Simulation summary

formula; symmetry; theory; remark; result
SnC; Pnnm, #58; PET-MAD-S 1.6 (machine-learned potential); -; atomic volume 16.1 Å³/atom
HfTi2Si3C6; Cm, #8; PBE; doubtful; average electron effective mass 0.82 m_e